LC-ωPBE-D3(BJ)/SMD//B3LYP-D4 predicts that the aqueous cleavage of the Si-F bond of Si(OSiH3)(OH)2-F (a cluster model of fluorinated SiO2) by water (associative route in pure H₂O, 3 explicit waters in addition to the reactants) (remark: this method missed its lab check; the change with temperature is unreliable) has a log10 of the Eyring rate constant per bond (s⁻¹) in pure water at 80 °C of 0.5 and a log10 of the Eyring rate constant per bond (s⁻¹) in pure water at 160 °C of 1.1.
r2SCAN-D4/SMD//B3LYP-D4 predicts that the aqueous cleavage of the Si-O bond of SiF2-O in the ring SiF2O(SiH2O)3 (a cluster model of SiO2) by HF2⁻ (explicit solvation by 3 further H2O, 1 mol dm⁻³ etchant, by an associative mechanism) (remark: this method missed its lab check; the change with temperature is unreliable) has a base-10 logarithm of the per-bond Eyring rate in s⁻¹ at 80 °C and an etchant concentration of 1 mol L⁻¹ of 8.4.
r2SCAN-D4/SMD//B3LYP-D4 gives the aqueous cleavage of the In-P bond of In(OH)2(H2O)-PH2 (a cluster model of InP) by water (4 further explicit waters, in pure water, hydrolysis) (remark: this method missed its lab check; the change with temperature is unreliable; rough, as its top isn't a saddle; the metal has fewer neighbors than in many solids, so may react far more easily than its film; the metal may hold too few waters; ωB97M-V's barriers on metals are below measured ones) a log10 of the Eyring rate constant per bond (s⁻¹) in pure water at 80 °C of -4.5 and a log10 of the Eyring rate constant per bond (s⁻¹) in pure water at 160 °C of -2.8.
r2SCAN-D4/SMD//B3LYP-D4 gives the breaking of the Mo-O bond in a cluster model of MoO3, MoO2(OH)-OMoO2OH, on reaction with OH⁻ in the aqueous phase (3 additional explicit water molecules, 1 M etchant, hydrolysis) (remark: this method missed its lab check; the change with temperature is unreliable; the metal has fewer neighbors than in many solids, so may react far more easily than its film; the metal may hold too few waters; ωB97M-V's barriers on metals are below measured ones; forms with a further bridge, which can be much lower, were left out) a base-10 logarithm of the per-bond Eyring rate in s⁻¹ at 80 °C and an etchant concentration of 1 mol L⁻¹ of 8.3.
LC-ωPBE-D3(BJ)/SMD//B3LYP-D4 gives the oxidation of the Si–Ge bond in the SiGe cluster model Si(GeH3)3-GeH3 by HO2⁻ in water (3 additional explicit water molecules, 1 M etchant, stepwise oxidation) (remark: this method missed its lab check; the change with temperature is unreliable; ωB97M-V's barriers for Ge and SiGe are far above those from measured etch rates) a base-10 logarithm of the per-bond Eyring rate in s⁻¹ at 80 °C and an etchant concentration of 1 mol L⁻¹ of -3.7.
r2SCAN-D4/SMD//B3LYP-D4 gives the aqueous cleavage of the Si-H bond of Si-H on the dimer of a nine-atom cage cut from Si(100) and capped with H (a cluster model of silicon) by HF (3 additional explicit water molecules, 1 M etchant, direct pathway without adduct formation) (remark: this method missed its lab check; the change with temperature is unreliable) a base-10 logarithm of the per-bond Eyring rate in s⁻¹ at 80 °C and an etchant concentration of 1 mol L⁻¹ of -3.8.
r2SCAN-D4/SMD//B3LYP-D4 gives the aqueous oxidation of the Si-B bond of SiH2(OH)-BH3⁻ (a cluster model of boron-doped silicon) by HO2⁻ (microsolvated by 3 additional waters, 1 mol/L etchant, concerted oxidation) (remark: this method missed its lab check; the change with temperature is unreliable; continuum solvation is poor at so high a charge) a base-10 logarithm of the per-bond Eyring rate in s⁻¹ at 80 °C and an etchant concentration of 1 mol L⁻¹ of 4.7.
ωB97M-V/C-PCM//B3LYP-D4 gives the cleavage of the Si-N bond in Si(NH2)2(OH)-NHSiH3 (Si3N4 cluster model) by aqueous F⁻ in the presence of NH4⁺ (3 additional explicit water molecules, 1 M preassociated etchant, associative pathway) (remark: this method missed its lab check; the change with temperature is unreliable; probably overstates the barrier, as another protonated group would leave first; ωB97M-V's Si-N barriers are far below those from measured etch rates) a common logarithm of the transition-state theory (TST) rate per bond per second with 1 molar pre-associated etchant at 80 °C of 3.3.
PBE0-D3(BJ)/SMD//B3LYP-D4 gives the aqueous-phase Si-Si bond-breaking reaction of HF2⁻ with Si(OSiH3)3-SiH3 (a model compound for silicon underneath its native oxide layer) (explicit solvation by 3 further H2O, 1 mol dm⁻³ etchant, by an associative mechanism) (remark: this method missed its lab check; the change with temperature is unreliable; B3LYP-D4 and ωB97M-V disagree, so the saddle may be misplaced) a base-10 logarithm of the per-bond Eyring rate in s⁻¹ at 80 °C and an etchant concentration of 1 mol L⁻¹ of -1.1.
r2SCAN-D4/SMD//B3LYP-D4 gives Si-H bond cleavage in Si(GeH3)2(OH)-H (SiGe cluster model) by aqueous HF (explicit solvation by 3 further H2O, 1 mol dm⁻³ etchant, by an associative mechanism) (remark: this method missed its lab check; the change with temperature is unreliable) a base-10 logarithm of the per-bond Eyring rate in s⁻¹ at 80 °C and an etchant concentration of 1 mol L⁻¹ of 3.8.
PBE0-D3(BJ)/SMD//B3LYP-D4 predicts that the aqueous cleavage of the Si-H bond of Si(GeH3)(OH)2-H (a cluster model of SiGe) by HF (3 further explicit waters, etchant at 1 mol/L, associative path) (remark: this method missed its lab check; the change with temperature is unreliable) has a base-10 logarithm of the per-bond Eyring rate in s⁻¹ at 80 °C and an etchant concentration of 1 mol L⁻¹ of 2.3.
PBE0-D3(BJ)/SMD//B3LYP-D4 predicts that the reaction Ge(GeH3)2(OH)-GeH3 + H2O (Ge-Ge cleavage, aqueous, Ge cluster model) (microsolvated by 3 additional waters, in pure water, direct adduct-free channel) (remark: this method missed its lab check; the change with temperature is unreliable; rough, as its top isn't a saddle; ωB97M-V's barriers for Ge and SiGe are far above those from measured etch rates) has a log10 of the Eyring rate constant per bond (s⁻¹) in pure water at 80 °C of -10.0 and a log10 of the Eyring rate constant per bond (s⁻¹) in pure water at 160 °C of -7.3.
PBE0-D3(BJ)/SMD//B3LYP-D4 predicts that the breaking of the Si-O bond in a cluster model of SiO2, Si(OSiH3)2(OH)-OSiH3, on reaction with H2PO4⁻ in the aqueous phase (explicit solvation by 3 further H2O, 1 mol dm⁻³ etchant, by an associative mechanism) (remark: this method missed its lab check; the change with temperature is unreliable) has a base-10 logarithm of the per-bond Eyring rate in s⁻¹ at 80 °C and an etchant concentration of 1 mol L⁻¹ of 2.8 and a base-10 logarithm of the per-bond Eyring rate in s⁻¹ at 160 °C and an etchant concentration of 1 mol L⁻¹ of 2.6.
r2SCAN-D4/SMD//B3LYP-D4 gives the aqueous cleavage of the Ge-Ge bond of Ge(GeH3)(OH)2-GeH3 (a cluster model of germanium) by HF with acetic acid (3 additional explicit water molecules, 1 M preassociated etchant, associative pathway) (remark: this method missed its lab check; the change with temperature is unreliable; ωB97M-V's barriers for Ge and SiGe are far above those from measured etch rates) a common logarithm of the transition-state theory (TST) rate per bond per second with 1 molar pre-associated etchant at 80 °C of -6.9.
PBE0-D3(BJ)/SMD//B3LYP-D4 gives the Si-N bond-breaking reaction in wet etching of silicon nitride by aqueous F⁻ (cluster model Si(NH2)F2-NHSiH3) (explicit solvation by 3 further H2O, 1 mol dm⁻³ etchant, by an associative mechanism) (remark: this method missed its lab check; the change with temperature is unreliable; ωB97M-V's Si-N barriers are far below those from measured etch rates) a base-10 logarithm of the per-bond Eyring rate in s⁻¹ at 80 °C and an etchant concentration of 1 mol L⁻¹ of 3.0.
ωB97M-V/C-PCM//B3LYP-D4 gives Hf–O bond cleavage by HCl in the hafnium silicate cluster model HfF3-OSi(OH)3 in aqueous solution (3 additional explicit water molecules, 1 M preassociated etchant, incoming ligand binds to the metal first) (remark: this method missed its lab check; the change with temperature is unreliable; the metal has fewer neighbors than in many solids, so may react far more easily than its film; the metal may hold too few waters; ωB97M-V's barriers on metals are below measured ones; forms with a further bridge, which can be much lower, were left out) a common logarithm of the transition-state theory (TST) rate per bond per second with 1 molar pre-associated etchant at 80 °C of 8.0.
ωB97M-V/C-PCM//B3LYP-D4 gives the oxidation of the Si-Si linkage in Si(OH)3-SiH3 (a molecular model of silicon) in aqueous media with H2O2 as the oxidant (2 additional explicit water molecules, 1 M etchant, stepwise oxidation) (remark: this method missed its lab check; the change with temperature is unreliable) a base-10 logarithm of the per-bond Eyring rate in s⁻¹ at 80 °C and an etchant concentration of 1 mol L⁻¹ of -2.2.
ωB97M-V/C-PCM//B3LYP-D4 predicts that the cleavage of the Si-N bond in Si(NHSiH3)2(OH)-NHSiH3 (Si3N4 cluster model) by aqueous F⁻ in the presence of NH4⁺ (3 additional explicit water molecules, 1 M preassociated etchant, associative pathway) (remark: this method missed its lab check; the change with temperature is unreliable; a lower path may exist; ωB97M-V's Si-N barriers are far below those from measured etch rates) has a common logarithm of the transition-state theory (TST) rate per bond per second with 1 molar pre-associated etchant at 80 °C of -2.1.
LC-ωPBE-D3(BJ)/SMD//B3LYP-D4 gives the aqueous cleavage of the Si-C bond of Si(OH)3-CH2OH (a cluster model of a low-k film, as made or after a plasma) by HF (3 further explicit waters, etchant at 1 mol/L, associative path) (remark: this method missed its lab check; the change with temperature is unreliable) a base-10 logarithm of the per-bond Eyring rate in s⁻¹ at 80 °C and an etchant concentration of 1 mol L⁻¹ of -11.5.
PBE0-D3(BJ)/SMD//B3LYP-D4 predicts that the rupture of the Si–N linkage upon OH⁻ attack on Si(NHSiH3)(NH2)2–NH2 (a molecular model of silicon nitride) in aqueous media (explicit solvation by 3 further H2O, 1 mol dm⁻³ etchant, by an associative mechanism) (remark: this method missed its lab check; the change with temperature is unreliable; ωB97M-V's Si-N barriers are far below those from measured etch rates) has a base-10 logarithm of the per-bond Eyring rate in s⁻¹ at 80 °C and an etchant concentration of 1 mol L⁻¹ of 1.7.
r2SCAN-D4/SMD//B3LYP-D4 predicts that Si–Ge oxidation by H2O2(aq) in SiGe modeled as the Si(GeH3)(OH)2-GeH3 cluster (3 additional explicit water molecules, 1 M etchant, stepwise oxidation) (remark: this method missed its lab check; the change with temperature is unreliable; ωB97M-V's barriers for Ge and SiGe are far above those from measured etch rates) has a base-10 logarithm of the per-bond Eyring rate in s⁻¹ at 80 °C and an etchant concentration of 1 mol L⁻¹ of 3.3.
ωB97M-V/C-PCM//B3LYP-D4 gives the aqueous cleavage of the Si-O bond of Si(CH3)2(CH2OC(O)(C(CH3)(=CH2)))-OCH2CH3 by OH⁻ (explicit solvation by 3 further H2O, 1 mol dm⁻³ etchant, by an associative mechanism) (remark: this method missed its lab check; the change with temperature is unreliable) a base-10 logarithm of the per-bond Eyring rate in s⁻¹ at 80 °C and an etchant concentration of 1 mol L⁻¹ of 2.4.
ωB97M-V/C-PCM//B3LYP-D4 gives acid attack by aqueous H3O⁺ on the silicon nitride model cluster Si(NH2)3-NHSi(OH)3 with hydrolysis of its Si–N bond (explicit solvation by 3 further H2O, 1 mol dm⁻³ etchant, by an associative mechanism) (remark: this method missed its lab check; the change with temperature is unreliable; probably overstates the barrier, as another protonated group would leave first; ωB97M-V's Si-N barriers are far below those from measured etch rates) a base-10 logarithm of the per-bond Eyring rate in s⁻¹ at 80 °C and an etchant concentration of 1 mol L⁻¹ of 0.3 and a base-10 logarithm of the per-bond Eyring rate in s⁻¹ at 160 °C and an etchant concentration of 1 mol L⁻¹ of 2.5.
LC-ωPBE-D3(BJ)/SMD//B3LYP-D4 predicts that the cleavage of the Si–O bond by H3PO4 in water for the SiF3-OGe(OH)3 cluster model of oxidized SiGe (explicit solvation by 3 further H2O, 1 mol dm⁻³ etchant, by an associative mechanism) (remark: this method missed its lab check; the change with temperature is unreliable) has a base-10 logarithm of the per-bond Eyring rate in s⁻¹ at 80 °C and an etchant concentration of 1 mol L⁻¹ of 5.8 and a base-10 logarithm of the per-bond Eyring rate in s⁻¹ at 160 °C and an etchant concentration of 1 mol L⁻¹ of 4.8.